Calculated properties

Within DD-PBE0 on HSE06 geometries, a tin–yttrium defect pair (Sn_{Hf}–Y_{Hf}) in monoclinic HfO₂ (P2₁/c) (charge 0, spin 1/2, about C1 symmetry, nucleus: O with 3 Hf at 2.05 to 2.13 Å, 2.74 Å from the atom with the most spin) is found to have an isotropic hyperfine parameter a for ¹⁷O of -2.97 MHz, a ¹⁷O dipolar hyperfine coupling T (A∥ = a_iso + 2T) of -4.15 MHz and a spin-up minus spin-down electron count in the atom's Voronoi cell of 0.022 electrons.
Within transition-state theory on RPBE with r2SCAN+rVV10's prefactor, a single W adatom at a square-microfacet (A-type) step on the Ag(111) surface (remark: the same calculation in r2SCAN+rVV10 missed its lab check on barriers; the adatom is metastable, as it's lower once it enters or rearranges the surface) is found to have a periphery-diffusion hopping rate per path along the foot of the step at 25 °C of 960000 s⁻¹, a periphery-diffusion hopping rate per path along the foot of the step at 100 °C of 1.8e+07 s⁻¹, a periphery-diffusion hopping rate per path along the foot of the step at 250 °C of 5.3e+08 s⁻¹ and a periphery-diffusion hopping rate per path along the foot of the step at 400 °C of 3.4e+09 s⁻¹.
Within r2SCAN, B trapped at a vacancy of C in V2AlC (P63/mmc) (remark: not checked against measurements) is found to have a common logarithm of the vacancy content per matrix atom that puts half of the B in B–vacancy complexes at 100 °C of -49.8, a common logarithm of the vacancy content per matrix atom that puts half of the B in B–vacancy complexes at 400 °C of -27.5 and a common logarithm of the vacancy content per matrix atom that puts half of the B in B–vacancy complexes at 800 °C of -17.1.
chromium at the coincidence-lattice interface between Ru(0001) and the Si-terminated (111) face of cubic 3C-SiC (0.76 nm² of interface per solute atom, surface cell ratio 4:3, relative rotation 30°, residual SiC strain 1.4% / 1.4%) was studied in PBEsol (remark: the same calculation in r2SCAN missed its lab check; an idealized interface, with no sites tried inside the SiC), where its free-surface minus interface segregation energy per solute atom (Rice-Wang, negative = embrittling), with the solute on the Ru fracture surface equals -0.36 eV.
Within PBEsol ΔSCF on HSE06 geometries, a Si atom (bonded to 1 O at 1.68 Å and 3 Si at 2.39 to 2.54 Å; 1.3 Å from the defect's centre; 0.4 Å into the Si from the Si/SiO2 interface at the channel's lower face) at an O vacancy (charge 0; 0.2 Å into the Si from the Si/SiO2 interface at the channel's lower face) in a stack of HfO2/SiO2 on Si(001) (remark: atoms' shifts narrowly missed their lab check; one small model of the interface; the frozen core made Si's shifts 12% too large in test molecules) is found to have a Si 2p core-level shift relative to the mean binding energy inside defect-free Si of 1.17 eV, an initial-state contribution to the Si 2p core-level shift relative to the mean line position inside the defect-free Si of 0.96 eV and a final-state component of the Si 2p CLS (vs. defect-free Si interior average) of 0.21 eV.
Within binary-encounter-Bethe (BEB) theory on G0W0 levels//ωB97X-D3(BJ), gaseous Ni(OAc) (name: (acetato)nickel) (remark: not checked against measurements) is found to have a total electron-impact ionization cross section Q_ion(50 eV) of 11.3 Å², a total electron-impact ionization cross section Q_ion(70 eV) of 12.5 Å², a total electron-impact ionization cross section Q_ion(100 eV) of 12.8 Å², a total electron-impact ionization cross section Q_ion(200 eV) of 11.2 Å², a total electron-impact ionization cross section Q_ion(500 eV) of 7.38 Å² and a total electron-impact ionization cross section Q_ion(1000 eV) of 4.72 Å².
Within transition-state theory on HSE06-D3(BJ)//r2SCAN+rVV10 with a CCSD(T) cluster correction, the etch step (*O)SiF3 + H2O(g) → *OH + SiF3(OH)(g) (H2O breaking the last Si-O back bond; once the site has reacted with 2 HF) on α-cristobalite SiO₂(101) with 4.9 NH₂ per nm² (1.63 nm² slab model) (remark: r2SCAN+rVV10 missed its lab check on barriers; the surface is metastable, as it has a lower form) is found to have a log₁₀ of the barrier-crossing rate (s⁻¹ per free site) from the gas phase at 25 °C and 1 Torr of -14.2, a log₁₀ of the barrier-crossing rate (s⁻¹ per free site) from the gas phase at 250 °C and 1 Torr of -7.6, a log₁₀ of the barrier-crossing rate (s⁻¹ per free site) from the gas phase at 600 °C and 1 Torr of -4.0, a base-10 logarithm of the first-order rate constant in s⁻¹ for reaction of the adsorbed reactant at 25 °C of -8.7, a base-10 logarithm of the first-order rate constant in s⁻¹ for reaction of the adsorbed reactant at 250 °C of 0.6 and a base-10 logarithm of the first-order rate constant in s⁻¹ for reaction of the adsorbed reactant at 600 °C of 5.5.
Ruddlesden-Popper Sr₅Ti₄O₁₃ with 2 Sr replaced by Pb per 2 formula units (lowest-energy configuration found, relaxed to zero stress, space group P-1) was studied in DD-PBE0 on r2SCAN+rVV10 geometries (remark: not checked against measurements), where its calculated band gap E_g equals 2.8 eV.
a near-interfacial O_i defect in the a-SiO₂/single-layer MoS₂ heterostructure (a-SiO₂, 7.8 Å from interface 2, bonding 1 O + 1 Si (charge 0) / 2 Si (charge -2)) was studied in r2SCAN+rVV10 (remark: one site in one model; shallow levels aren't counted), where its most stable charge state for E_F at the valence band maximum of monolayer MoS₂ equals 0.00 e and its lowest-energy charge state when the Fermi level is at the conduction band edge of the MoS₂ monolayer equals -2 e.
cleavage of SiH₂I₂* into SiHI₂* + H* on a NiSi₂(111) slab terminated by Si and pre-covered by 1.7 PF₃ per nm² (lateral cell area: 1.15 nm²) was studied in r2SCAN+rVV10//rev-vdW-DF2 (remark: not checked against measurements; an adsorbed state may be short-lived), where its reaction energy for separately adsorbed reactants and products equals -1.22 eV.
Within r2SCAN+rVV10, the reaction SiH2Cl2(g) + H* → SiH2Cl* + HCl(g) (exchange with a surface group; the molecule's Si atom gives one of its own H atoms to the leaving group, and takes the surface's) at a surface Al atom on H-covered AlN(0001) (H on three top atoms in four, 1.00 nm² cell) (remark: other bonds change too) is found to have a zero-point energy correction to the reaction energy (separated reactants to separated products) of -0.04 eV.
one Sc atom on free-standing monolayer 1T-HfSe2 with two Se vacancies, one in each face and as close as they can be was studied in RPBE on r2SCAN+rVV10 geometries (remark: the same calculation in r2SCAN+rVV10 missed its lab check; may not be converged; the empty opening is metastable), where its relative energy of the permeation transition state (reference: isolated atom) equals -2.26 eV and its transition-state energy for passing through the sheet, relative to an adatom on the pristine sheet equals 1.33 eV.
Interstitial N in Cu2Al3 (P-3m1) (having pushed one Cu off its site) was studied in RPBE + defect scattering theory (remark: not checked against measurements; less reliable, as a host atom has left its site), where its Tr(Δρ_0)/(3c) (c → 0) equals 26.3 μΩ cm per at.%.
Within HISS, V_O near the a-La₂O₃/a-SiO₂ interface (1.5 Å deep in the a-La₂O₃ layer measured from interface 2, bonded to 4 La) (remark: one site in one model; a metastable level in HSE06; a nearby site is lower; a lower state of another sort isn't counted; not converged with the cell's size; a lower structure may be missing; the same calculation in HSE06 missed its lab check) is found to have an E_t − E_v (+2/0), a-La₂O₃ of 4.04 eV.
Within HISS + transition-state theory with r2SCAN prefactors, interstitial H in amorphous In-Ga-Zn-O with an In:Ga:Zn atomic ratio of 1:4:1 (independent structural model 6 with 174 atoms) (remark: a learned potential made the glass; the activation energy is too high, to judge by measurements) is found to have a lg(D / cm² s⁻¹) at 100 °C for q = +1 of -19.7, a lg(D / cm² s⁻¹) at 200 °C for q = +1 of -15.8, a lg(D / cm² s⁻¹) at 300 °C for q = +1 of -13.3 and a lg(D / cm² s⁻¹) at 400 °C for q = +1 of -11.5.
A surface W atom (bonded to 10 W, and to 2 C of the adsorbate; level with the adsorbate-free surface's top heavy atom) beside intact adsorbed (2,4-dimethylpentadienyl)(ethylcyclopentadienyl)ruthenium on bare W(110) (coverage 0.88 per nm²) was studied in PBEsol ΔSCF on r2SCAN+rVV10 geometries (remark: its lab check passed, but had no case like this; partly dissociated, with a bond stretched by over 18%), where its W 4f7/2 binding energy (referenced to the Fermi level, calibrated to one measured line) equals 31.08 eV and its W 4f7/2 chemical shift referenced to the substrate's own W 4f7/2 line equals -0.31 eV.